Calculated properties

Crystal & Space group & System & Theory & Result \\
\hline
ScTeCl & Pmmn & - & r2SCAN+rVV10 & calculated density 4.02 g/cm³; energy relative to the most stable decomposition products 43 meV/atom; cohesive energy 4.53 eV atom⁻¹ \\
Cd2ZnI6 & Pm & spin-paired calculation & r2SCAN+rVV10 & calculated density 5.39 g/cm³; cohesive energy 2.10 eV atom⁻¹ \\
B7O9F3 & C2 & - & DFT (PBE) & calculated density 0.88 g/cm³; energy relative to the most stable decomposition products -5 meV/atom; cohesive energy 6.43 eV atom⁻¹ \\
BaPb2Cl6 & P3 & - & r2SCAN+rVV10 & calculated density 5.34 g/cm³; energy relative to the most stable decomposition products 13 meV/atom; cohesive energy 3.78 eV atom⁻¹ \\